First-principles data

1. MnFeB (No. 62): r²SCAN E_f -0.27 eV atom⁻¹
2. YNiB₄ (No. 65): r²SCAN real part of the dielectric constant at a wavelength of 633 nm 4.8, imaginary part of the dielectric function at 633 nm 12
3. CsLiPbCl₄ (No. 11): r2SCAN+rVV10 average Bader charge of Cs 0.88 e, average Bader charge of Li 0.89 e, average Bader charge of Pb 1.34 e, average Bader charge of Cl -0.78 e
4. Ca₂Pt₃CuSi₄ (No. 115): r²SCAN plasma frequency 4.86 eV, square root of the mean-square Fermi velocity 6.43 ×10⁵ m/s, interconnect figure of merit ρλ 13.8 ×10⁻¹⁶ Ω m², minimum plasma frequency 2.79 eV, highest plasma frequency ωp in any direction 5.62 eV, ρλ product along the best axis 10.4 ×10⁻¹⁶ Ω m²